excess Pb atom in non-crystalline InGaZnO₄, charge +2, mean over cells / HSE06 on r2SCAN geometries (remark: not checked against measurements; a learned potential made the glass; a lower path may be missing) / barrier to migrate 10 Å from its lowest site: 2.94 eV